DFT results

Q: What does r2SCAN+rVV10 give for Y(HSeO3)(SeO3)·2H2O [P212121]?
A: The calculated minimum direct band gap is 5.15 eV.

Q: What does r2SCAN meta-GGA give for YCo$_9$Al$_2$ [#127]?
A: The Fermi-level density of states is 0.96 per eV per atom.

Task: estimate the r2SCAN meta-GGA result for Hf$_4$Co [#87].
Answer: cell volume per atom 19.8 Å^3/atom

Task: estimate the r2SCAN meta-GGA result for SrAu4Ge2 [C2/m].
Answer: L* 80, color coordinate a* -1, CIE b* 2 and chroma C* 2

Q: What does r2SCAN meta-GGA give for Cs$_2$LiInF$_6$ [#225]?
A: The E(VB) − E(VB−1) is 0.00 eV.

Task: estimate the r2SCAN meta-GGA result for HfTa$_5$Mo$_4$ [#123].
Answer: 11 component of the elastic stiffness tensor in Voigt notation 344 GPa, 12 component of the elastic stiffness tensor in Voigt notation 145 GPa, 13 component of the elastic stiffness tensor in Voigt notation 144 GPa, 33 component of the elastic stiffness tensor in Voigt notation 313 GPa, 44 component of the elastic stiffness tensor in Voigt notation 49.4 GPa and 66 component of the elastic stiffness tensor in Voigt notation 47.6 GPa

Task: estimate the r2SCAN meta-GGA result for La$_2$Pt$_4$GeSi$_3$ [#115].
Answer: number of electrons in occupied 5d states per La atom 2.2, occupied La 5d band center relative to the Fermi level -2.99 eV, number of electrons in occupied 4f states per La atom 0.2, occupied La 4f band center relative to the Fermi level -2.39 eV, number of electrons in occupied 5d states per Pt atom 8.9 and occupied Pt 5d band center relative to the Fermi level -4.18 eV

Task: estimate the r2SCAN meta-GGA result for HfZrC$_2$ [#123].
Answer: imaginary part of the dielectric constant due to interband transitions at 0.5 eV 29, imaginary part of the dielectric constant due to interband transitions at 0.75 eV 31, imaginary part of the dielectric constant due to interband transitions at 1 eV 25, imaginary part of the dielectric constant due to interband transitions at 1.25 eV 20, imaginary part of the dielectric constant due to interband transitions at 1.5 eV 17 and imaginary part of the dielectric constant due to interband transitions at 2 eV 15

Task: estimate the r2SCAN+rVV10 result for Ca$_2$PdGa [#160].
Answer: Bader volume averaged over Ca sites 24.1 Å³, Bader volume averaged over Pd sites 36.0 Å³ and Bader volume averaged over Ga sites 30.5 Å³

Task: estimate the r2SCAN meta-GGA result for Y$_6$ZnAl$_5$ [#65].
Answer: 11 component of the elastic stiffness tensor in Voigt notation 144 GPa, 12 component of the elastic stiffness tensor in Voigt notation 1.7 GPa, 13 component of the elastic stiffness tensor in Voigt notation 54.3 GPa, 22 component of the elastic stiffness tensor in Voigt notation 143 GPa, 23 component of the elastic stiffness tensor in Voigt notation 53.6 GPa and 33 component of the elastic stiffness tensor in Voigt notation 91.6 GPa

Task: estimate the r2SCAN + SOC result for BaLuSi4N7 [P63mc].
Answer: spin-splitting energy ΔE (VB) 0.00 meV, spin splitting Δ$_{CB}$ 0.00 meV and conduction-band spin-splitting coefficient α 0.05 eV Å

Task: estimate the r2SCAN meta-GGA result for Ca$_2$Mn$_2$C$_3$ [#12].
Answer: Fermi-level density of states 0.34 per eV per atom